First-principles data

Within r2SCAN+rVV10, Sr8Bi3SbTe2 [Pm, No. 6] is found to have a bulk modulus B of 30 GPa. Hf6OsTe2 [P-62m, No. 189] was studied in r²SCAN, where its bulk modulus B equals 135 GPa. Within r²SCAN, ordered In1.5Ga0.5O3 [Pnma, No. 62] is found to have a bulk modulus B of 180 GPa. Mn4Fe3CuAs4 [P-42m, No. 111] was studied in r²SCAN, where its bulk modulus B equals 94 GPa. Zr4C2SCl3 [P-3m1, No. 164] was studied in r²SCAN, where its bulk modulus B equals 43 GPa. Within r²SCAN, Be2BPN4 [Pc, No. 7] is found to have a bulk modulus B of 272 GPa. Y2Pd6B [R-3m, No. 166] was studied in GGA-PBEsol, where its bulk modulus B equals 156 GPa. Within r²SCAN, CmC6 [Cmcm, No. 63] is found to have a bulk modulus B of 140 GPa. ZrPt5Al [P4/mmm, No. 123] was studied in GGA-PBEsol, where its bulk modulus B equals 217 GPa. Within r²SCAN, Co3Rh8Ge4 [P4/mmm, No. 123] is found to have a bulk modulus B of 216 GPa. Sr12CoMo11O48 [C2, No. 5] was studied in r2SCAN+U, where its bulk modulus B equals 73 GPa. Ca15RuO16 [Im-3m, No. 229] was studied in r²SCAN, where its bulk modulus B equals 123 GPa.